Within BLYP, CoRh₂Se₂S₂ (space group Imma, #74) is found to have a density of states within about 0.4 eV of the Fermi level of 0.658 states/eV per atom.

Within MVS, a tantalum-for-titanium substitution in TiAl₇ (space group C2/m, #12) (1 in 9) (remark: doubtful) is found to have a density of states within about 0.4 eV of the Fermi level of 0.436 states/eV per atom.

Within vdW-DF-cx, Al₄Hf₂ZrC₆ (space group R3m, #160) is found to have a density of states within about 0.4 eV of the Fermi level of 0.136 states/eV per atom.

B8 AlP was studied in r2SCAN+D4, where its density of states within about 0.4 eV of the Fermi level equals 0.146 states/eV per atom.

Within HSE06+D3(BJ), a gallium-for-tungsten substitution (next to 6 Se) in NbW₃S₂Se₆ (space group Imm2, #44) (1 in 6) is found to have a density of states within about 0.4 eV of the Fermi level of 0.361 states/eV per atom.

Within mBEEF, α-ThSi2-type CaSi₂ is found to have a density of states within about 0.4 eV of the Fermi level of 0.259 states/eV per atom.

CoSiGe (space group P4/nmm) was studied in vdW-DF3-opt2, where its density of states within about 0.4 eV of the Fermi level equals 0.482 states/eV per atom.

Pd₃Si₄ (space group C2/m, #12) was studied in HSE06, where its density of states within about 0.4 eV of the Fermi level equals 0.259 states/eV per atom.